Simulation summary

| compound | case | method | remark | result |
|---|---|---|---|---|
| Pbcn HfO2 (111) slab in vacuum (5 cation layers) | planes indexed using lattice constants 4.9, 5.7, 5.2 Å, after adsorption of 2 H2O on each face of the 48 Å² cell | one-shot HSE06 on r2SCAN+rVV10 orbitals and geometries | this method missed its lab check; sensitive to the arrangement of H; the k-mesh can miss a band edge | IP (bulk VBM, average of both sides) 8.50 eV |
| amorphous InGaZnO4 (cooled at 270 K/ps) | O atom (neighbours Ga at 1.84 Å (which has 4 O), Zn at 1.98 Å (4 O), Zn at 2.15 Å (4 O), In at 2.20 Å (5 O)), defect-free, quenched sample 2 | LAK ΔSCF on r2SCAN geometries | not checked against measurements; a learned potential made the glass | O 1s binding energy relative to the average for oxygen in the defect-free film 0.32 eV |